DFT results

Calculations on ZrO2 in the tetragonal P42/nmc phase with 6.25% silicon and 6.25% cerium substitution on the cation sublattice (no applied stress, one SQS realization with cell contents Zr28Si2Ce2O64) with PBEsol (remark: the same calculation in r2SCAN+rVV10 missed its lab check) yield a relative energy with respect to the ferroelectric Pca2_1 phase of -90.9 meV per formula unit.
With HSE06 on r²SCAN geometries, we obtain for a Ga atom (bonded to 5 O; to 4 O without the defect; 3.94 Å from the defect) at an O vacancy holding one H (charge +1; as H on metal; the missing O was bonded to 2 In and 2 Ga; nearest metals Ga at 1.9 Å, In at 2.1 Å, In at 2.3 Å, Ga at 2.5 Å and Ga at 3.7 Å) in a-In-Ga-O (cation ratio In:Ga = 1:2) (remark: such values missed their lab check; a learned potential made the glass; the structure isn't a minimum in HSE06) a ⁷¹Ga C_Q of -23.0 MHz.